First-principles data

Crystal, Symmetry, Case, Theory, Remark, Result
Al4P2AsSb, "R3m, #160", under biaxial strain of -1.5% in the (0001) plane, PBEsol, -, lowest optical phonon at the zone centre (negative if imaginary) 47.10 cm⁻¹; mean lattice thermal conductivity at 300 K 19.74 W/(m K); lattice thermal conductivity across the c axis at 300 K 24.95 W/(m K); mean lattice thermal conductivity at 300 K with a single isotope of each element 19.88 W/(m K)
RbK3Na2As2, "P3m1, #156", -, TPSS, -, calculated band gap 0.26 eV
ZnSiN2, "R3m, #160", -, rev-vdW-DF2, -, electron effective mass 0.22 m_e
ScVN2, "R-3m, #166", -, PET-MAD-S 1.6 (machine-learned potential), -, shear modulus (Hill average) 162.2 GPa; Young's modulus (Hill average) 401.8 GPa; elastic constant C11 467.1 GPa; elastic constant C12 152.2 GPa; elastic constant C13 153.8 GPa; elastic constant C33 454.4 GPa
ordered Hf0.5Zr1.5In, "P-3m1, #164", -, HSE06, without LO-TO splitting, highest zone-center phonon 211 cm-1
Mg2InHf3Ir6, Immm, -, r2SCAN+rVV10, -, calculated band gap 0.00 eV
Ti2Se, "P63/mmc, #194", -, r²SCAN, -, lowest optical phonon at the zone centre (negative if imaginary) 99.16 cm⁻¹
ZrCu2Hg, "Fm-3m, #225", -, HSE12, -, calculated band gap 0.00 eV